DFT results

Na6LiSc14As7S14 in P-3, (11-21) surface by r2SCAN+rVV10 => surface energy 0.9 J m⁻²
Ti₃Ru₃AsP₂(111) surface in Pnma by r2SCAN+rVV10 => surface energy 2.3 J m⁻²